Simulation summary

* Cr3Ru3P2 (chromium ruthenium phosphide) in Pm, with the lattice vectors of Mo3Ru3P2: DFT-LDA magnetic moment 0.00 μB/atom
* MnZn intermetallic in Pm-3m: GGA-PBEsol magnetic moment 1.39 μB/atom
* Mn2FeCo intermetallic in Pmmm: GGA-PBE magnetic moment 1.63 μB/atom
* CuPF4 in Cmmm, at 12 GPa: GGA-PBEsol magnetic moment 0.04 μB/atom